Relaxed structures from a DFT study of a Si dangling bond (backed by three C) near the interface of SiO2 on the polar faces of 4H-SiC

They can include metastable forms and reference structures, such as a clean host or a free molecule. Learned potentials proposed many of the starting structures, and made any amorphous part.

A reaction's end (C91H8O63Si120, charge +1, net moment 1 μB), relaxed in r2SCAN:
282
Lattice="11.0972 0 0 -0.4268 11.089 0 -0.8096 0.6209 25.9901" pbc="T T T"
C 4.064 4.632 0.498
C 4.935 1.632 0.643
C 3.175 7.622 0.621
C 7.965 1.037 0.731
C 0.976 5.298 0.722
C 6.162 6.86 0.694
C 8.28 9.024 0.695
C 10.854 0.108 0.756
C 1.89 2.379 0.754
C 10.018 3.047 0.779
C 7.037 3.886 0.772
C 9.188 6.063 0.81
C 0.188 8.285 0.798
C 5.308 9.813 0.778
C 2.321 10.556 0.752
Si 3.63 2.896 1.225
Si 2.759 5.85 1.161
Si 6.6 2.171 1.339
Si 5.742 5.127 1.284
Si 7.858 7.318 1.343
Si 4.882 8.082 1.324
Si 1.9 8.815 1.334
Si 7.038 10.317 1.262
Si 1.463 0.657 1.37
Si 0.609 3.576 1.375
Si 8.742 4.314 1.382
Si -0.22 6.582 1.428
Si 9.987 9.496 1.368
Si 4.037 11.039 1.353
Si 9.638 1.361 1.487
C 2.756 5.84 3.122
C 6.601 2.148 3.231
C 3.625 2.896 3.158
C 5.735 5.108 3.191
C 7.882 7.316 3.231
C 4.885 8.069 3.213
C 1.911 8.802 3.228
C 7.04 10.308 3.188
C 4.04 11.032 3.237
C 1.474 0.665 3.255
C 9.608 1.385 3.326
C 0.624 3.606 3.258
C 8.742 4.353 3.259
C -0.215 6.569 3.286
C 10.006 9.518 3.255
Si 3.19 1.175 3.847
Si 5.316 3.384 3.833
Si 2.346 4.123 3.812
Si 7.445 5.591 3.847
Si 4.455 6.338 3.815
Si 1.503 7.069 3.843
Si 6.599 8.567 3.83
Si 6.177 0.425 3.852
Si 0.216 1.893 3.912
Si 8.305 2.63 3.883
Si 10.451 4.841 3.885
Si 9.588 7.801 3.881
Si 3.613 9.303 3.857
Si 0.625 10.023 3.872
Si 8.733 10.747 3.891
C 5.32 3.378 5.74
C 2.35 4.123 5.732
C 7.451 5.593 5.746
C 4.461 6.34 5.727
C 1.5 7.071 5.748
C 6.599 8.561 5.737
C 6.178 0.414 5.751
C 3.191 1.17 5.755
C 0.208 1.896 5.793
C 8.305 2.631 5.771
C 10.451 4.848 5.771
C 9.593 7.804 5.772
C 3.615 9.3 5.758
C 0.629 10.027 5.773
C 8.733 10.752 5.779
Si 1.489 0.667 6.395
Si 9.587 1.393 6.381
Si 6.593 2.136 6.37
Si 3.62 2.89 6.376
Si 0.648 3.627 6.375
Si 8.736 4.361 6.37
Si 5.738 5.108 6.353
Si 2.77 5.841 6.375
Si -0.208 6.576 6.367
Si 7.874 7.323 6.362
Si 4.893 8.064 6.364
Si 1.914 8.796 6.383
Si 10.019 9.529 6.395
Si 7.024 10.275 6.389
Si 4.045 11.024 6.381
C 5.737 5.111 8.243
C 1.486 0.67 8.293
C 9.586 1.391 8.261
C 6.59 2.127 8.26
C 3.621 2.884 8.282
C 0.653 3.629 8.264
C 8.742 4.361 8.26
C 2.768 5.841 8.284
C -0.202 6.582 8.257
C 7.876 7.329 8.25
C 4.897 8.063 8.267
C 1.914 8.797 8.286
C 10.021 9.533 8.291
C 7.024 10.279 8.289
C 4.043 11.021 8.285
Si 7.002 3.858 8.836
Si 9.177 6.115 8.84
Si 7.882 0.918 8.913
Si 4.892 1.653 8.932
Si 1.919 2.4 8.92
Si 10.048 3.105 8.851
Si 4.046 4.604 8.908
Si 1.063 5.346 8.907
Si 6.173 6.83 8.887
Si 3.2 7.567 8.91
Si 0.207 8.3 8.903
Si 8.304 9.047 8.906
Si 5.318 9.785 8.916
Si 2.341 10.526 8.909
Si -0.656 11.267 8.907
C 10.059 3.094 10.719
C 6.996 3.85 10.692
C 9.187 6.122 10.716
C 7.883 0.925 10.831
C 1.915 2.409 10.834
C 4.054 4.603 10.82
C 1.067 5.341 10.843
C 6.177 6.829 10.792
C 3.204 7.569 10.826
C 0.205 8.296 10.821
C 8.303 9.046 10.809
C 5.317 9.788 10.827
C 2.336 10.53 10.805
C -0.661 11.273 10.806
C 4.888 1.653 10.867
Si 8.741 4.347 11.112
Si 1.478 0.676 11.413
Si 5.784 5.09 11.39
Si 2.793 5.838 11.434
Si -0.218 6.564 11.392
Si 7.886 7.305 11.4
Si 1.915 8.809 11.409
Si 10.013 9.549 11.408
Si 7.025 10.284 11.446
Si 9.591 1.424 11.457
Si 6.609 2.166 11.453
Si 3.609 2.898 11.499
Si 0.61 3.611 11.459
Si 4.915 8.067 11.462
Si 4.032 11.004 11.475
C 8.728 4.325 12.839
C 1.478 0.675 13.274
C 5.827 5.075 13.276
C 2.834 5.83 13.346
C 7.891 7.269 13.302
C 1.9 8.831 13.302
C 10.015 9.564 13.283
C 7.022 10.285 13.338
C 9.583 1.452 13.442
C 6.611 2.179 13.394
C 0.566 3.619 13.415
C -0.314 6.519 13.436
C 4.923 8.066 13.41
C 4.026 10.995 13.399
C 3.582 2.919 13.468
Si 7.635 5.428 13.818
Si 8.335 2.858 13.896
Si 10.162 4.706 13.886
Si 4.6 6.306 13.93
Si 1.629 7.115 13.865
Si 9.539 7.862 13.885
Si 0.611 10.059 13.91
Si 6.17 0.435 13.976
Si 3.163 1.149 13.976
Si 0.226 1.864 14.007
Si 5.341 3.416 13.984
Si 6.656 8.541 13.981
Si 3.592 9.256 14.047
Si 8.721 10.787 13.952
Si 2.25 4.176 14.051
H 0.182 6.588 14.526
C 8.702 4.373 15.173
O 9.517 7.972 15.513
O 6.043 0.44 15.586
O 2.953 1.026 15.605
O 5.477 3.647 15.615
O 4.824 6.2 15.554
O 6.973 8.578 15.613
O 0.667 10.214 15.552
O 8.723 10.535 15.584
O 0.43 1.662 15.664
O 1.963 4.479 15.652
O 3.334 9.007 15.658
Si 1.529 0.551 16.247
Si 8.458 9.035 16.175
H 8.686 4.406 16.259
Si 5.176 4.949 16.54
O 2.337 6.804 16.909
H 10.381 1.773 17.113
Si 2.355 5.186 17.073
Si 3.037 8.27 17.095
Si 6.194 0.738 17.157
O 7.423 1.771 17.325
O 3.844 4.67 17.408
O 4.854 1.445 17.744
O 6.265 5.294 17.671
O 8.719 8.975 17.737
O 4.484 8.141 17.793
O 6.032 10.377 17.846
O 1.209 11.508 17.843
O 9.988 1.527 17.96
O 2.053 9.107 18.065
O 1.473 4.659 18.319
Si 8.578 2.153 18.396
O 8.698 3.777 18.517
Si 5.525 9.048 18.635
O 8.912 6.488 18.704
Si 8.348 7.988 18.966
O 6.732 8.056 19.047
Si 1.441 10.321 18.958
Si 4.516 2.221 19.134
O 2.959 2.642 19.217
Si 5.864 5.04 19.268
O 5.462 3.483 19.386
Si 8.68 5.079 19.491
Si 1.861 3.745 19.63
O 0.018 10.002 19.636
H 4.813 5.932 19.743
O 8.13 1.451 19.783
O 4.796 9.56 19.965
O 0.508 3.032 20.162
O 7.207 5.221 20.151
O 2.458 10.66 20.19
O 4.901 1.176 20.294
O 9 8.589 20.301
O 9.784 4.883 20.644
Si 4.018 10.769 20.68
Si 10.06 9.69 20.826
O 2.43 4.671 20.86
Si 8.655 1.174 21.283
Si -0.525 3.616 21.285
O 9.237 10.993 21.313
O 9.519 2.483 21.714
O 1.052 6.71 21.746
O -0.242 9.029 22.071
O 7.338 0.942 22.214
Si 1.652 5.259 22.167
O 4.513 10.668 22.218
O 0.412 4.225 22.481
Si 0.193 7.643 22.755
Si 5.615 11.52 23.069
O 9.969 6.796 23.2
O 2.536 5.515 23.498
O 5.215 1.563 23.837
O 1.144 7.923 24.043
O 8.838 4.459 24.096
O 4.107 3.699 24.218
O 9.77 2.03 24.309
O 5.086 5.986 24.307
O 3.941 8.179 24.264
O 6.685 8.239 24.275
O 2.397 10.118 24.33
O 8.709 10.375 24.326
O 6.158 10.643 24.3
O 0.002 11.229 24.328
O 2.616 1.586 24.366
Si 9.595 5.876 24.468
Si 3.682 5.177 24.599
Si 4.071 2.205 24.749
Si 5.326 7.51 24.814
Si 2.447 8.562 24.759
Si 7.319 9.666 24.829
Si 1.501 11.317 24.898
Si 9.636 11.624 24.88
Si 8.803 3.12 25.039
O 7.452 2.135 25.322
O -0.087 5.663 25.282
O 8.556 6.764 25.353
H 0.998 3.011 25.649
H 6.26 4.495 25.667
H -0.641 8.859 25.692
H 4.467 10.445 25.675

A reaction's end (C91H8O63Si120, charge +1, net moment 1 μB), relaxed in r2SCAN:
282
Lattice="11.0972 0 0 -0.4268 11.089 0 -0.8096 0.6209 25.9901" pbc="T T T"
C 4.062 4.631 0.499
C 4.933 1.631 0.643
C 3.173 7.622 0.622
C 7.962 1.037 0.731
C 0.974 5.297 0.722
C 6.16 6.859 0.695
C 8.278 9.024 0.696
C 10.853 0.108 0.756
C 1.888 2.378 0.754
C 10.015 3.047 0.779
C 7.035 3.885 0.772
C 9.186 6.063 0.81
C 0.185 8.285 0.798
C 5.306 9.812 0.778
C 2.319 10.556 0.752
Si 3.627 2.895 1.226
Si 2.756 5.85 1.161
Si 6.597 2.171 1.34
Si 5.74 5.126 1.285
Si 7.856 7.317 1.343
Si 4.88 8.081 1.325
Si 1.898 8.814 1.335
Si 7.036 10.317 1.263
Si 1.461 0.657 1.37
Si 0.607 3.575 1.375
Si 8.74 4.313 1.382
Si -0.223 6.581 1.428
Si 9.985 9.496 1.368
Si 4.035 11.039 1.354
Si 9.636 1.36 1.487
C 2.754 5.84 3.122
C 6.597 2.147 3.231
C 3.622 2.894 3.159
C 5.731 5.108 3.19
C 7.878 7.315 3.23
C 4.881 8.068 3.213
C 1.908 8.801 3.228
C 7.037 10.307 3.189
C 4.037 11.032 3.238
C 1.471 0.664 3.256
C 9.605 1.384 3.326
C 0.622 3.605 3.258
C 8.739 4.352 3.258
C -0.218 6.568 3.285
C 10.003 9.517 3.255
Si 3.187 1.174 3.848
Si 5.313 3.383 3.834
Si 2.344 4.122 3.813
Si 7.441 5.59 3.846
Si 4.452 6.337 3.815
Si 1.5 7.068 3.844
Si 6.594 8.567 3.829
Si 6.173 0.425 3.854
Si 0.214 1.891 3.913
Si 8.302 2.628 3.882
Si 10.448 4.84 3.884
Si 9.585 7.8 3.881
Si 3.609 9.303 3.858
Si 0.622 10.022 3.872
Si 8.729 10.746 3.891
C 5.317 3.378 5.74
C 2.347 4.123 5.732
C 7.446 5.593 5.744
C 4.458 6.34 5.727
C 1.497 7.07 5.748
C 6.593 8.562 5.736
C 6.172 0.413 5.754
C 3.188 1.169 5.758
C 0.206 1.893 5.794
C 8.301 2.628 5.768
C 10.447 4.846 5.769
C 9.588 7.804 5.77
C 3.61 9.3 5.76
C 0.625 10.026 5.775
C 8.728 10.751 5.778
Si 1.487 0.664 6.399
Si 9.583 1.392 6.38
Si 6.59 2.135 6.371
Si 3.617 2.89 6.377
Si 0.644 3.625 6.374
Si 8.731 4.358 6.366
Si 5.735 5.108 6.353
Si 2.767 5.841 6.375
Si -0.213 6.575 6.366
Si 7.868 7.324 6.358
Si 4.888 8.063 6.366
Si 1.911 8.795 6.384
Si 10.014 9.528 6.394
Si 7.019 10.275 6.39
Si 4.039 11.023 6.386
C 5.734 5.111 8.244
C 7.867 7.331 8.242
C 1.485 0.667 8.3
C 9.582 1.391 8.26
C 6.586 2.126 8.261
C 3.619 2.884 8.283
C 0.649 3.627 8.26
C 8.736 4.357 8.252
C 2.765 5.841 8.286
C -0.208 6.581 8.252
C 4.89 8.063 8.272
C 1.91 8.794 8.288
C 10.016 9.534 8.289
C 7.019 10.279 8.289
C 4.036 11.018 8.295
Si 10.043 3.106 8.848
Si 6.998 3.857 8.836
Si 9.166 6.112 8.827
Si 7.878 0.919 8.914
Si 4.888 1.652 8.934
Si 1.917 2.402 8.918
Si 4.043 4.605 8.908
Si 1.057 5.344 8.905
Si 6.17 6.83 8.888
Si 3.193 7.566 8.915
Si 0.201 8.299 8.901
Si 8.3 9.046 8.902
Si 5.315 9.784 8.92
Si 2.334 10.517 8.921
Si -0.661 11.267 8.907
C 10.056 3.096 10.716
C 6.991 3.85 10.693
C 9.165 6.119 10.684
C 7.882 0.926 10.832
C 1.916 2.411 10.83
C 4.052 4.604 10.821
C 1.058 5.342 10.827
C 6.172 6.832 10.794
C 3.196 7.567 10.846
C 0.192 8.291 10.814
C 8.3 9.047 10.805
C 5.316 9.787 10.831
C 2.326 10.511 10.838
C -0.664 11.277 10.806
C 4.885 1.65 10.87
Si 8.736 4.352 11.111
Si 1.472 0.685 11.408
Si 5.782 5.093 11.394
Si 2.779 5.829 11.434
Si -0.256 6.553 11.394
Si 7.889 7.303 11.397
Si 1.887 8.776 11.416
Si 10.009 9.551 11.401
Si 7.026 10.285 11.446
Si 9.589 1.429 11.457
Si 6.611 2.168 11.456
Si 3.61 2.898 11.496
Si 0.608 3.619 11.454
Si 4.915 8.067 11.467
Si 4.034 11.001 11.481
C 8.743 4.34 12.838
C 1.482 0.714 13.268
C 5.829 5.086 13.279
C 2.829 5.823 13.348
C -0.293 6.524 13.329
C 7.918 7.276 13.299
C 10.018 9.569 13.276
C 7.027 10.288 13.339
C 9.588 1.46 13.444
C 6.625 2.189 13.397
C 0.571 3.634 13.412
C 4.937 8.067 13.415
C 1.899 8.853 13.377
C 4.038 11.003 13.405
C 3.597 2.917 13.466
Si 7.646 5.442 13.816
Si 8.355 2.881 13.898
Si 10.188 4.771 13.877
Si 4.591 6.31 13.936
Si 1.424 6.882 13.868
Si 9.601 7.831 13.88
Si 0.57 10.141 13.892
Si 6.186 0.447 13.978
Si 3.174 1.157 13.978
Si 0.222 1.896 14.008
Si 5.355 3.424 13.985
Si 2.263 4.157 14.05
Si 6.684 8.536 13.979
Si 8.724 10.791 13.951
Si 3.644 9.271 14.062
H 1.627 8.413 14.452
C 8.721 4.403 15.17
O 9.554 7.968 15.507
O 0.657 10.246 15.536
O 6.05 0.44 15.587
O 2.959 1.034 15.606
O 5.482 3.652 15.617
O 4.819 6.203 15.56
O 6.998 8.569 15.61
O 8.737 10.53 15.58
O 0.439 1.689 15.666
O 1.987 4.471 15.653
O 3.346 9.008 15.665
Si 1.531 0.574 16.249
Si 8.488 9.023 16.163
H 8.704 4.442 16.256
Si 5.183 4.953 16.543
O 2.35 6.802 16.914
H 10.387 1.79 17.116
Si 2.365 5.182 17.075
Si 3.052 8.265 17.105
Si 6.202 0.739 17.158
O 7.429 1.775 17.326
O 3.855 4.67 17.416
O 4.86 1.443 17.746
O 6.274 5.3 17.671
O 8.741 8.969 17.728
O 4.497 8.141 17.802
O 6.043 10.378 17.845
O 1.215 11.512 17.842
O 9.993 1.526 17.958
O 2.06 9.11 18.059
O 1.481 4.654 18.318
Si 8.584 2.154 18.397
O 8.708 3.777 18.518
Si 5.543 9.05 18.639
O 8.927 6.485 18.703
Si 8.366 7.987 18.959
O 6.75 8.057 19.043
Si 1.451 10.324 18.957
Si 4.528 2.222 19.136
O 2.97 2.643 19.223
Si 5.875 5.041 19.269
O 5.477 3.482 19.383
Si 8.691 5.078 19.491
Si 1.869 3.744 19.632
O 0.03 10.007 19.639
H 4.823 5.93 19.747
O 8.136 1.45 19.783
O 4.815 9.561 19.969
O 0.517 3.029 20.163
O 7.219 5.223 20.151
O 2.474 10.661 20.183
O 4.916 1.177 20.296
O 9.014 8.59 20.295
O 9.795 4.881 20.644
Si 4.031 10.77 20.679
Si 10.07 9.691 20.826
O 2.435 4.673 20.86
Si 8.66 1.173 21.284
Si -0.517 3.613 21.285
O 9.242 10.992 21.314
O 9.525 2.481 21.713
O 1.052 6.709 21.747
O -0.236 9.03 22.073
O 7.343 0.942 22.216
Si 1.655 5.26 22.168
O 4.518 10.669 22.22
O 0.418 4.221 22.482
Si 0.194 7.642 22.756
Si 5.619 11.522 23.071
O 9.968 6.796 23.199
O 2.538 5.518 23.498
O 5.216 1.565 23.837
O 1.143 7.92 24.045
O 8.836 4.459 24.095
O 4.105 3.699 24.218
O 9.767 2.029 24.309
O 5.085 5.985 24.309
O 3.939 8.178 24.264
O 6.683 8.24 24.275
O 2.394 10.116 24.33
O 8.709 10.373 24.327
O 6.159 10.645 24.303
O 0.001 11.23 24.328
O 2.616 1.584 24.365
Si 9.593 5.876 24.468
Si 3.681 5.176 24.6
Si 4.07 2.204 24.749
Si 5.325 7.509 24.815
Si 2.445 8.56 24.761
Si 7.318 9.666 24.83
Si 1.5 11.316 24.898
Si 9.634 11.623 24.88
Si 8.801 3.119 25.039
O 7.449 2.136 25.322
O -0.089 5.661 25.282
O 8.554 6.764 25.352
H 0.996 3.01 25.649
H 6.257 4.494 25.667
H -0.643 8.859 25.692
H 4.464 10.444 25.676

A reaction's end (C91H8O63Si120, charge +1, net moment 1 μB), relaxed in r2SCAN:
282
Lattice="11.0972 0 0 -0.4268 11.089 0 -0.8096 0.6209 25.9901" pbc="T T T"
C 4.062 4.635 0.5
C 4.933 1.634 0.642
C 3.172 7.626 0.621
C 7.961 1.041 0.73
C 0.973 5.301 0.722
C 6.159 6.863 0.695
C 8.277 9.028 0.695
C 10.852 0.112 0.756
C 1.887 2.382 0.754
C 10.014 3.051 0.778
C 7.034 3.89 0.772
C 9.185 6.067 0.81
C 0.185 8.289 0.797
C 5.304 9.816 0.778
C 2.318 10.56 0.752
Si 3.627 2.899 1.226
Si 2.756 5.854 1.161
Si 6.597 2.175 1.339
Si 5.74 5.13 1.286
Si 7.855 7.322 1.343
Si 4.879 8.085 1.324
Si 1.897 8.819 1.334
Si 7.035 10.321 1.261
Si 1.46 0.661 1.37
Si 0.607 3.579 1.375
Si 8.739 4.317 1.382
Si -0.223 6.586 1.427
Si 9.984 9.5 1.367
Si 4.034 11.043 1.354
Si 9.635 1.365 1.486
C 2.753 5.844 3.122
C 6.597 2.152 3.231
C 3.622 2.9 3.159
C 5.731 5.112 3.191
C 7.878 7.32 3.231
C 4.88 8.073 3.213
C 1.908 8.806 3.227
C 7.037 10.312 3.187
C 4.037 11.037 3.237
C 1.471 0.67 3.255
C 9.604 1.389 3.325
C 0.621 3.611 3.258
C 8.738 4.357 3.259
C -0.218 6.573 3.285
C 10.003 9.522 3.254
Si 3.187 1.181 3.848
Si 5.312 3.388 3.834
Si 2.343 4.127 3.813
Si 7.44 5.595 3.847
Si 4.451 6.342 3.816
Si 1.5 7.073 3.843
Si 6.594 8.572 3.828
Si 6.174 0.43 3.852
Si 0.213 1.897 3.912
Si 8.301 2.634 3.881
Si 10.448 4.845 3.884
Si 9.585 7.805 3.88
Si 3.609 9.308 3.856
Si 0.622 10.027 3.871
Si 8.729 10.752 3.889
C 5.317 3.383 5.742
C 2.347 4.128 5.734
C 7.445 5.597 5.746
C 4.457 6.345 5.729
C 1.497 7.075 5.747
C 6.594 8.567 5.735
C 6.174 0.419 5.75
C 3.188 1.177 5.758
C 0.205 1.901 5.793
C 8.301 2.634 5.768
C 10.447 4.852 5.769
C 9.589 7.809 5.769
C 3.611 9.306 5.758
C 0.625 10.032 5.772
C 8.728 10.757 5.776
Si 1.485 0.672 6.395
Si 9.583 1.398 6.379
Si 6.59 2.14 6.37
Si 3.617 2.897 6.381
Si 0.644 3.632 6.376
Si 8.732 4.363 6.367
Si 5.733 5.112 6.357
Si 2.767 5.847 6.376
Si -0.212 6.58 6.366
Si 7.869 7.329 6.357
Si 4.889 8.069 6.364
Si 1.911 8.801 6.382
Si 10.014 9.534 6.391
Si 7.02 10.28 6.387
Si 4.041 11.03 6.382
C 7.868 7.336 8.241
C 1.484 0.676 8.292
C 9.583 1.396 8.258
C 6.587 2.131 8.26
C 3.619 2.893 8.292
C 0.65 3.635 8.265
C 8.737 4.362 8.252
C 5.731 5.115 8.252
C 2.764 5.848 8.288
C -0.207 6.585 8.254
C 4.891 8.069 8.269
C 1.911 8.803 8.283
C 10.016 9.54 8.283
C 7.02 10.284 8.286
C 4.04 11.027 8.286
Si 10.045 3.11 8.849
Si 7 3.86 8.837
Si 9.166 6.117 8.827
Si 7.88 0.923 8.912
Si 4.89 1.657 8.935
Si 1.916 2.406 8.922
Si 4.037 4.616 8.921
Si 1.059 5.353 8.912
Si 6.17 6.836 8.886
Si 3.194 7.574 8.91
Si 0.2 8.307 8.897
Si 8.301 9.051 8.9
Si 5.315 9.791 8.916
Si 2.337 10.531 8.908
Si -0.659 11.271 8.904
C 10.06 3.099 10.716
C 6.996 3.85 10.694
C 9.166 6.122 10.686
C 7.885 0.927 10.83
C 1.915 2.415 10.835
C 1.06 5.354 10.849
C 6.172 6.833 10.791
C 3.198 7.584 10.836
C 0.195 8.302 10.8
C 8.3 9.049 10.802
C 5.317 9.791 10.826
C 2.332 10.534 10.804
C -0.663 11.279 10.803
C 4.888 1.657 10.871
C 4.038 4.623 10.858
Si 8.743 4.355 11.112
Si 1.475 0.682 11.409
Si 5.79 5.093 11.39
Si 2.766 5.877 11.447
Si -0.257 6.571 11.393
Si 7.886 7.305 11.392
Si 1.895 8.816 11.404
Si 10.012 9.551 11.4
Si 7.027 10.286 11.442
Si 9.593 1.429 11.455
Si 6.614 2.166 11.456
Si 3.607 2.898 11.505
Si 0.611 3.62 11.461
Si 4.916 8.071 11.461
Si 4.029 11.004 11.476
C 8.764 4.333 12.84
C 1.482 0.684 13.27
C 5.867 5.056 13.272
C -0.314 6.531 13.33
C 7.897 7.27 13.296
C 1.881 8.826 13.295
C 10.015 9.563 13.276
C 7.027 10.284 13.335
C 9.591 1.452 13.441
C 6.629 2.174 13.396
C 0.577 3.621 13.419
C 2.877 5.794 13.422
C 4.93 8.057 13.409
C 4.028 10.974 13.399
C 3.601 2.897 13.472
Si 7.67 5.43 13.816
Si 8.364 2.872 13.896
Si 10.205 4.768 13.886
Si 4.698 6.296 13.93
Si 1.274 7.212 13.914
Si 9.564 7.837 13.873
Si 0.603 10.077 13.897
Si 8.728 10.785 13.948
Si 6.175 0.427 13.975
Si 3.172 1.129 13.975
Si 0.227 1.869 14.007
Si 5.363 3.401 13.987
Si 6.671 8.542 13.976
Si 3.575 9.228 14.043
Si 2.261 4.11 14.071
H 2.63 6.352 14.409
C 8.732 4.396 15.172
O 9.53 7.96 15.502
O 0.666 10.217 15.541
O 6.044 0.434 15.585
O 2.96 1.017 15.604
O 5.493 3.637 15.617
O 4.868 6.191 15.557
O 6.984 8.575 15.608
O 8.732 10.528 15.58
O 0.438 1.664 15.665
O 1.989 4.444 15.667
O 3.324 8.979 15.653
Si 1.532 0.546 16.244
Si 8.475 9.024 16.163
H 8.711 4.435 16.258
Si 5.202 4.934 16.549
O 2.357 6.775 16.901
H 10.389 1.769 17.112
Si 2.371 5.159 17.087
Si 3.036 8.252 17.095
Si 6.201 0.733 17.155
O 7.433 1.762 17.322
O 3.867 4.66 17.413
O 4.864 1.449 17.742
O 6.287 5.276 17.683
O 8.733 8.964 17.727
O 4.484 8.135 17.792
O 6.031 10.372 17.847
O 1.219 11.494 17.839
O 9.997 1.521 17.959
O 2.042 9.081 18.06
O 1.49 4.64 18.333
Si 8.587 2.145 18.394
O 8.708 3.769 18.518
Si 5.532 9.037 18.632
O 8.925 6.48 18.704
O 6.741 8.043 19.029
Si 8.357 7.981 18.956
Si 1.445 10.305 18.954
Si 4.53 2.21 19.141
O 2.972 2.628 19.232
Si 5.88 5.027 19.281
O 5.473 3.472 19.404
Si 8.694 5.071 19.491
Si 1.873 3.728 19.647
O 0.022 9.998 19.636
H 4.83 5.923 19.75
O 8.136 1.444 19.78
O 4.811 9.538 19.971
O 0.52 3.014 20.175
O 7.225 5.212 20.16
O 2.471 10.64 20.179
O 4.918 1.153 20.289
O 9 8.588 20.293
O 9.803 4.874 20.64
Si 4.028 10.75 20.677
Si 10.062 9.686 20.823
O 2.437 4.66 20.873
Si 8.655 1.168 21.283
Si -0.518 3.605 21.29
O 9.239 10.988 21.314
O 9.517 2.478 21.715
O 1.052 6.702 21.748
O -0.241 9.024 22.067
O 7.336 0.936 22.211
Si 1.652 5.253 22.175
O 4.515 10.657 22.219
O 0.414 4.216 22.488
Si 0.193 7.639 22.755
Si 5.613 11.517 23.068
O 9.967 6.795 23.198
O 2.533 5.514 23.506
O 5.208 1.562 23.829
O 1.143 7.923 24.041
O 8.834 4.462 24.095
O 4.112 3.701 24.22
O 9.765 2.033 24.309
O 5.084 5.99 24.308
O 3.939 8.183 24.264
O 6.682 8.243 24.275
O 2.392 10.121 24.33
O 8.707 10.378 24.327
O 6.157 10.648 24.304
O -0.001 11.234 24.327
O 2.613 1.59 24.365
Si 9.592 5.878 24.469
Si 3.682 5.178 24.603
Si 4.07 2.206 24.747
Si 5.324 7.514 24.815
Si 2.444 8.564 24.759
Si 7.317 9.669 24.83
Si 1.498 11.321 24.898
Si 9.633 11.627 24.88
Si 8.798 3.123 25.039
O 7.445 2.142 25.322
O -0.09 5.665 25.282
O 8.553 6.768 25.352
H 0.996 3.015 25.649
H 6.257 4.499 25.668
H -0.644 8.863 25.692
H 4.462 10.448 25.676
